Simulation summary

La2SbO2 in I4/mmm by MACE-MPA-0 (machine-learned potential) → energy of formation -2.8 eV/atom
KYO2 in P6_3/mmc, No. 194 by SevenNet-0 (machine-learned potential) → energy of formation -2.8 eV/atom